With DFT-PBEsol, we obtain for a (010)-oriented surface of MgZn4Se4Te in No. 8 (6.1 Å film) an electron affinity of 3.63 eV.
Calculations on a (010)-oriented surface of Cs2CaClI3 in No. 71 (15.1 Å film) with HSEsol yield an electron affinity of 1.58 eV.
Calculations on a (100)-oriented surface of Sr2CdPAs in No. 36 (8.7 Å film) with DFT-r2SCAN yield an electron affinity of 2.96 eV.
With DFT-PBEsol, we obtain for the (010) surface of CdZnO2 in Cmc21 (12.6 Å film) an electron affinity of 5.50 eV.
Calculations on a (010)-oriented surface of AgSbTe2 in No. 12 (4.3 Å film) with DFT-HSE06 yield an electron affinity of 3.47 eV.
With HISS, we obtain for a (100)-oriented surface of Mg2HgZn2Te5 in No. 44 (8.9 Å film) an electron affinity of 3.33 eV.
With DFT (LDA), we obtain for a (010)-oriented surface of InAl2N3 in No. 9 (9.7 Å film) an electron affinity of 4.07 eV.
Calculations on the (100) surface of K2PdS2 in Immm (7.2 Å film) with SCAN+rVV10 yield an electron affinity of 2.40 eV.
With DFT (LDA), we obtain for a (010)-oriented surface of Hg3Zn2SeTe4 in No. 44 (8.9 Å film) an electron affinity of 4.33 eV.
With MS0, we obtain for a sheet of HfSeTe in No. 12 (3 layers) an electron affinity of 4.92 eV.
Calculations on a sheet of Nb3SBr7 in P3m1 (1 layer) with DFT (LDA) (remark: doubtful) yield an electron affinity of 5.33 eV.
With WC, we obtain for a (110) film of BAs (about 12 Å thick) an electron affinity of 5.02 eV.
Calculations on a (100)-oriented surface of In3AsSSe2 in No. 31 (10.3 Å film) with DFT-r2SCAN yield an electron affinity of 4.33 eV.
With DFT-PBEsol, we obtain for a (100)-oriented surface of K2CdGeO4 in No. 82 (5.9 Å film) an electron affinity of 2.12 eV.
Calculations on a (010)-oriented surface of Ge6TeSe5 in No. 8 (17.8 Å film) with LAK yield an electron affinity of 4.06 eV.
Calculations on a sheet of ZrTeS4 in No. 10 (2 layers) with EV93 yield an electron affinity of 4.32 eV.
Calculations on a (001) film of BiF2Cl (about 14 Å thick (on the ordered crystal's own axes)) with MS-B86bl yield an electron affinity of 4.30 eV.
With DFT-HSE06, we obtain for a (100)-oriented surface of α-Mg2C3 (15.8 Å film) an electron affinity of 3.06 eV.
With SCAN+rVV10, we obtain for a (11-20)-oriented surface of Cd2Hg3S2Te3 in No. 160 (6.6 Å film) an electron affinity of 4.29 eV.
With DFT-HSE06, we obtain for a sheet of InAlSe3 (remark: doubtful) an electron affinity of 4.96 eV.
With DFT-PBEsol, we obtain for a (001)-oriented surface of RbAuCdS2 in No. 54 (13.9 Å film) an electron affinity of 3.12 eV.
Calculations on a (001)-oriented surface of LiYS2 in No. 141 (11.0 Å film) with r²SCAN+rVV10 yield an electron affinity of 3.00 eV.
Calculations on a (11-20)-oriented surface of MgCd4Te5 in No. 160 (4.6 Å film) with PBEsol+D3 yield an electron affinity of 3.10 eV.
With DFT-r2SCAN, we obtain for a (11-20)-oriented surface of RbHS in No. 160 (15.5 Å film) an electron affinity of 1.28 eV.
With TM, we obtain for a (010)-oriented surface of Rb2SrSn2Se4 in No. 12 (8.4 Å film) an electron affinity of 2.66 eV.
Calculations on a (100)-oriented surface of CdHg2SeTe2 in No. 44 (4.5 Å film) with DFT-r2SCAN yield an electron affinity of 4.02 eV.
Calculations on a (11-20)-oriented surface of In5N2PAs2 in No. 160 (3.9 Å film) with DFT-HSE06 yield an electron affinity of 3.56 eV.
With DFT-r2SCAN, we obtain for the (100) surface of CaHOF in Pmn21 (5.3 Å film) an electron affinity of 1.02 eV.
Calculations on a sheet of Ti2Mo3S10 in Cm (1 layer) with rVV10 yield an electron affinity of 6.19 eV.
Calculations on a sheet of BaBi2O4 in No. 166 (1 layer) with r²SCAN+D3(BJ) yield an electron affinity of 1.47 eV.
With DFT-HSE06, we obtain for a (11-20)-oriented surface of CaMg5P4 in No. 164 (6.3 Å film) an electron affinity of 3.32 eV.
With DFT-r2SCAN, we obtain for a (010)-oriented surface of Al2GaPAs2 in No. 44 (11.9 Å film) an electron affinity of 4.11 eV.